First-principles data

Task: estimate the hybrid DFT (HSE06) result for Mg4Se3Te (Cm).
Answer: calculated electronic band gap 2.92 eV

Q: What does DFT (r2SCAN) give for Fr3CsBr4F4 (Amm2)?
A: The calculated electronic band gap is 2.88 eV.

Q: What does HSE12s give for KAgSe (Cmcm)?
A: The calculated electronic band gap is 2.53 eV.

Task: estimate the PBEsol+DMFT result for TiSnPtS6 (R3).
Answer: calculated electronic band gap 0.80 eV

Task: estimate the Hartree-Fock result for Ga3AlAs2Sb2 (Pmm2) (remark: doubtful: differences from other cells or methods may come from unequal k-meshes, smearings or other settings).
Answer: calculated electronic band gap 6.17 eV

Task: estimate the hybrid DFT (HSE06) result for ZrPt2Se4Te2 (P-3m1).
Answer: calculated electronic band gap 0.00 eV

Task: estimate the SCAN result for CsIrS2 (R-3m).
Answer: calculated electronic band gap 1.50 eV

Q: What does r2SCAN+rVV10 give for K2YO6I (Fm-3m) (+3% biaxial strain in the (001) plane, other dimensions held)?
A: The calculated electronic band gap is 2.66 eV.